| compound | symmetry | functional | remark | formation energy [eV per atom] |
|---|---|---|---|---|
| tetragonal ordered Sc$_{0.25}$Ga$_{0.25}$Al$_{0.5}$N | P4mm | DFT (PBE) | doubtful: it includes the strain energy of another functional's geometry | -0.99 |
| TiRuAgGa | I-4m2 | DFT (PBEsol) | - | -0.25 |
| rocksalt scandium bismuthide | - | r2SCAN meta-GGA | doubtful: it includes the strain energy of another functional's geometry | -0.86 |
| AgIn | P3m1 | r2SCAN meta-GGA | - | 0.05 |
| hexagonal ZrMoN$_{2}$ | P$\bar{6}$m2 | DFT (PBEsol) | - | -1.04 |
| SnP3 | R-3m | PBE+rVV10L | - | -0.06 |
| tetragonal ordered Hf$_{0.5}$Zr$_{0.5}$N | P4/nmm | SevenNet-0 (machine-learned potential) | - | -1.75 |
| PdAgSnSb | P3m1 | PET-MAD-S 1.6 (machine-learned potential) | - | -0.21 |